According to r2SCAN with HSE06's shift, amorphous Si40N31H15C14 at 2.283 g/cm³ (remark: a learned potential made the glass; this method failed a lab check: refractive index) has a refractive index at 633 nm of 2.119.
At the r2SCAN with HSE06's shift level, a-(In2O3)0.295(SnO2)0.411(GeO2)0.219(Ga2O3)0.075 (remark: a learned potential made the glass) shows a refractive index at 633 nm of 2.060.
According to r2SCAN with HSE06's shift, amorphous Zn65Al14Si13Sn8 oxide (remark: a learned potential made the glass) has a refractive index at 633 nm of 1.873.
At the r2SCAN with HSE06's shift level, a-(ZnO)0.722(SnO2)0.167(Al2O3)0.072(Ga2O3)0.039 (remark: a learned potential made the glass) shows a refractive index at 633 nm of 1.971.
According to r2SCAN with HSE06's shift, amorphous Sn54Zn35Hf11 oxide (remark: a learned potential made the glass) has a refractive index at 633 nm of 2.054.
According to r2SCAN with HSE06's shift, amorphous Zn71Si29 oxide (remark: a learned potential made the glass) has a refractive index at 633 nm of 1.791.
According to r2SCAN with HSE06's shift, a-(ZnO)0.372(SnO2)0.346(In2O3)0.154(Ga2O3)0.128 (remark: a learned potential made the glass) has a refractive index at 633 nm of 2.054.
According to r2SCAN with HSE06's shift, amorphous Ga41Sn38Zn21 oxide (remark: a learned potential made the glass) has a refractive index at 633 nm of 1.998.
At the r2SCAN with HSE06's shift level, a-(In2O3)0.504(SiO2)0.316(ZnO)0.18 (remark: a learned potential made the glass) shows a refractive index at 633 nm of 1.965.
At the r2SCAN with HSE06's shift level, amorphous Si70H30 at 1.919 g/cm³ (remark: a learned potential made the glass; this method failed a lab check: refractive index) shows a refractive index at 633 nm of 3.354.
According to r2SCAN with HSE06's shift, amorphous Sn50Al37Zn13 oxide (remark: a learned potential made the glass) has a refractive index at 633 nm of 1.935.
According to r2SCAN with HSE06's shift, a-SnO2–Ga2O3–In2O3 (65.8 mol% SnO2, 26.8 mol% Ga2O3, 7.4 mol% In2O3) (remark: a learned potential made the glass) has a refractive index at 633 nm of 2.018.
At the r2SCAN with HSE06's shift level, amorphous Zn75Sn20In5 oxide (remark: a learned potential made the glass) shows a refractive index at 633 nm of 2.085.
According to r2SCAN with HSE06's shift, a-In2O3-SnO2 (molar ratio 65.3:34.7) (remark: a learned potential made the glass) has a refractive index at 633 nm of 2.141.
According to r2SCAN with HSE06's shift, amorphous Zn50Sn38Ga12 oxide (remark: a learned potential made the glass) has a refractive index at 633 nm of 2.041.
At the r2SCAN with HSE06's shift level, a-(Al2O3)0.299(ZnO)0.507(In2O3)0.194 (remark: a learned potential made the glass) shows a refractive index at 633 nm of 1.877.
At the r2SCAN with HSE06's shift level, a-(SnO2)0.516(ZnO)0.409(Ga2O3)0.075 (remark: a learned potential made the glass) shows a refractive index at 633 nm of 2.050.
According to r2SCAN with HSE06's shift, a-In2O3–Ga2O3–SnO2 (67 mol% In2O3, 21.7 mol% Ga2O3, 11.3 mol% SnO2) (remark: a learned potential made the glass) has a refractive index at 633 nm of 2.091.
At the r2SCAN with HSE06's shift level, amorphous In55Ga19Sn15Zn11 oxide (remark: a learned potential made the glass) shows a refractive index at 633 nm of 2.082.
According to r2SCAN with HSE06's shift, amorphous Si41N38C21 at 2.297 g/cm³ (remark: a learned potential made the glass; this method failed a lab check: refractive index) has a refractive index at 633 nm of 2.254.
At the r2SCAN with HSE06's shift level, a-(ZnO)0.73(SiO2)0.27 (remark: a learned potential made the glass) shows a refractive index at 633 nm of 1.791.
According to r2SCAN with HSE06's shift, a-Si79N11B10 (mass density 2.330 g cm⁻³) (remark: a learned potential made the glass; this method failed a lab check: refractive index) has a refractive index at 633 nm of 3.818.
According to r2SCAN with HSE06's shift, amorphous Ga oxide (remark: a learned potential made the glass) has a refractive index at 633 nm of 1.896.
At the r2SCAN with HSE06's shift level, a-(In2O3)0.474(Al2O3)0.25(ZnO)0.276 (remark: a learned potential made the glass) shows a refractive index at 633 nm of 1.962.
According to r2SCAN with HSE06's shift, a-(ZnO)0.71(Ga2O3)0.29 (remark: a learned potential made the glass) has a refractive index at 633 nm of 1.950.
At the r2SCAN with HSE06's shift level, amorphous Si57N36C7 at 2.691 g/cm³ (remark: a learned potential made the glass; this method failed a lab check: refractive index) shows a refractive index at 633 nm of 3.056.
According to r2SCAN with HSE06's shift, amorphous Sn46Ga34In20 oxide (remark: a learned potential made the glass) has a refractive index at 633 nm of 2.044.
According to r2SCAN with HSE06's shift, a-In2O3–ZnO–SnO2 (33.3 mol% In2O3, 37.3 mol% ZnO, 29.3 mol% SnO2) (remark: a learned potential made the glass) has a refractive index at 633 nm of 2.122.
At the r2SCAN with HSE06's shift level, a-(SnO2)0.506(Ga2O3)0.146(In2O3)0.12(ZrO2)0.228 (remark: a learned potential made the glass) shows a refractive index at 633 nm of 2.032.
According to r2SCAN with HSE06's shift, amorphous Si41B24Al18La17 oxynitride with 42% N (remark: a learned potential made the glass) has a refractive index at 633 nm of 1.807.
At the r2SCAN with HSE06's shift level, amorphous Si55H37N8 at 2.044 g/cm³ (remark: a learned potential made the glass; this method failed a lab check: refractive index) shows a refractive index at 633 nm of 3.187.
According to r2SCAN with HSE06's shift, a-(In2O3)0.235(ZnO)0.42(HfO2)0.346 (remark: a learned potential made the glass) has a refractive index at 633 nm of 2.060.